First-principles data

## Ga6 Ir1 Sr1 (space group P4/mmm)
DFT-r2SCAN results
mean Bader charge (Sr): 1.35 e
mean Bader charge (Ir): -1.40 e
mean Bader charge (Ga): 0.01 e

## Np2 Pu1 Rb3 Se6 (space group C2/m)
r2SCAN+rVV10 results
electron density of states mass: 7.9 m_e
effective density of conduction states at 300 K: 5.5e+20 per cm³
distance to the next conduction band of its spin: 0.05 eV
distance to the conduction bottom of the other spin: 0.82 eV
hole mass: 2.0 m_e
hole density of states mass: 4.5 m_e

## Ge(oP32)
DFT-r2SCAN results
nearest neighbours (Ge–Ge): 2.41 Å

## Ag1 Ca1 Mg2 (space group Cmcm)
DFT-r2SCAN results
electrons per atom (filled shells, Ag 4d): 9.9
band centre from the Fermi level (filled shells, Ag 4d): -5.34 eV